First-principles data

Compound  Symmetry  Functional  Result
La2Ge2S  R-3m, #166  DFT-PBEsol  minimum eigenvalue of the electron-phonon resistivity tensor ρe-ph at 300 K 36.83 μΩ·cm; maximum-to-minimum directional resistivity ratio 3.19; ρph(77 K) from Ziman's resistivity formula 9.71 μΩ·cm; phonon-limited TCR at 300 K 0.35 % per K; τ_Drude(300 K) 6.4 fs; DFT-PBEsol intraband plasma frequency 3.99 eV
LiPt2Ag2  R-3m, #166  DFT (r2SCAN)  minimum eigenvalue of the electron-phonon resistivity tensor ρe-ph at 300 K 3.26 μΩ·cm; maximum-to-minimum directional resistivity ratio 5.11; ρph(77 K) from Ziman's formula with r2SCAN 0.81 μΩ·cm; temperature coefficient of the phonon-limited resistivity at 300 K in r2SCAN 0.354 % per K; Drude momentum relaxation time at T = 300 K calculated with r²SCAN 23.3 fs; ħω_p (r²SCAN) 6.87 eV